Simulation summary

Task: estimate the DFT-r2SCAN result for an arsenic atom occupying a phosphorus lattice site (As<sub>P</sub>) (8-fold site) in alpha-WP<sub>2</sub> (on 1 of 24 sublattice sites).
Answer: substitution energy 0.56 eV

Task: estimate the DFT-PBE result for Mn substituting for Ru in RuPd2NiGe2 (P-4m2) (1 in 4).
Answer: substitution energy -0.43 eV

Q: What does DFT-PBEsol give for Ga substituting for Zn in zinc-blende ZnSe (F-43m) (1 in 16)?
A: The substitution energy is 1.36 eV.

Q: What does SevenNet-l3i5 (machine-learned potential) give for Au substituting for Zn in Cu2ZnSiSe4 (I-4) (1 in 4)?
A: The substitution energy is 1.61 eV.

Q: What does DFT-r2SCAN give for an antimony atom occupying a zinc lattice site (Sb<sub>Zn</sub>) in ordered Mg<sub>0.8</sub>Zn<sub>0.2</sub>O (R-3m, #166) (on 1 of 4 sublattice sites) (remark: doubtful: two programs disagree under PBEsol)?
A: The substitution energy is 5.80 eV.

Q: What does PET-OMAD-S (machine-learned potential) give for Cl substituting for Te in Sn3Se2Te (P-3m1) (1 in 4)?
A: The substitution energy is -0.51 eV.

Task: estimate the DFT-PBEsol result for a silicon atom occupying an antimony lattice site (Si<sub>Sb</sub>) (next to 1 Al and 3 In) in Al<sub>3</sub>In<sub>2</sub>Sb<sub>2</sub>As<sub>3</sub> (Cm, #8) (on 1 of 6 sublattice sites) (remark: doubtful).
Answer: substitution energy 0.60 eV

Q: What does PBE+D3(BJ) give for a chlorine atom occupying a sulfur lattice site (Cl<sub>S</sub>) in Pt<sub>3</sub>SSe<sub>5</sub> (P3m1, #156) (on 1 of 4 sublattice sites)?
A: The substitution energy is 0.52 eV.